At the SevenNet-0 (machine-learned potential) level, Zn$_{2}$Mg$_{3}$Se$_{2}$Te$_{3}$ (Imm2) (at the lattice parameters of Cd$_{3}$Zn$_{2}$Se$_{2}$Te$_{3}$) (remark: without LO-TO splitting) shows a highest zone-center phonon frequency of 273 cm-1.